Calculated properties

Ni2CaSi2 (I4/mmm) / r2SCAN / atomic volume: 15 A^3/atom
B2 ScCd (Pm-3m) / LDA / atomic volume: 20 A^3/atom
TiF2 (Fm-3m) / HSE06+D3(BJ) / maximum local spin moment: 1.471 μ_B
lithium iodide (P6_3/mmc) / GW (G0W0 from PBE) / calculated minimum direct band gap: 6.036 eV [lab value: LiI (NaCl structure, Fm-3m): band gap = 6.1 eV]